1. Al6Am4O12Te (I-43m): r2SCAN Am spin moment magnitude (with SOC) 5.99 Bohr magnetons, net μ_spin (SOC) 27.38 μB per formula unit